compound & symmetry & case & functional & Bader charge of N (ground state) [e] & change in the Bader charge of N (from the perfect crystal) [e] \\
\hline
β-Si3N4 & P63/m & Ga on Si's site, charge -1, atom: N with 2 Si at 1.68 Å and 1 Ga at 1.88 Å, 1.9 Å from the defect & r2SCAN meta-GGA & -2.16 & 0.17 \\